Calculated properties

When Pb2SeS (space group P4/mmm) is calculated with LDA, the ΔHf is -0.6 eV/atom. When KBeP (space group P63/mmc) is calculated with revTPSS, the volume per atom is 21 Å³/atom. When KLaRu2O6 (space group C2/m) is calculated with optB88-vdW, the total magnetic moment per atom is 0.4 Bohr magnetons per atom. When V3MoN2 (space group P3m1) is calculated with HSE06 (remark: without LO-TO splitting), the ω_max(Γ) is 605 cm^-1. We ran r2SCAN on HfW4Si3C8 (space group P3m1) (+1.5% equibiaxial strain in (0001)) and found that its lattice parameter a is 3.212 Å, its lattice parameter c is 22.39 Å, its density ρ is 9.081 g/cm³, its average nearest-neighbor distance ⟨dNN⟩ is 1.970 Å, its shortest bond length from C to its first coordination sphere is 1.924 Å and its maximum first-shell bond length around carbon is 2.209 Å. We ran PBEsol on CaMgPb2P4 (space group Ama2) and found that its ΔHf is -0.1 eV/atom. We ran PET-OMat-S+D3(BJ) (machine-learned potential) on Mg2Al2Se5 (space group P-3m1) (shear strain of +1.5% between the [1-100] and [0001] directions) and found that its strain energy per atom is 0.173 meV per atom and its τ_shear is 0.152 GPa. We ran PBEsol on PtNi3Ge2Si2 (space group Pm) and found that its volume per atom is 13 Å³/atom. We ran r2SCAN+D3(BJ) on Nb4S6TeSe (space group Pm) and found that its density ρ is 5.165 g/cm³, its average nearest-neighbor distance ⟨dNN⟩ is 2.500 Å, its lattice parameter a is 5.860 Å, its cell parameter along the b axis is 3.375 Å, its lattice parameter c is 12.68 Å and its conventional unit cell angle β is 98.88 °. When Ti5Ru6Al (space group Immm) is calculated with MACE-MPA-0 (machine-learned potential), the minimum optical phonon frequency ω_min at the Γ point (imaginary modes negative) is 146.5 cm^-1. When Ti4VIn3 (space group I4/mmm) is calculated with r2SCAN, the incompressibility is 118 GPa. When C14H24Pb2 (space group C2/m) is calculated with PET-MAD-S 1.6+D3(BJ) (machine-learned potential), the volume per atom is 11 Å³/atom.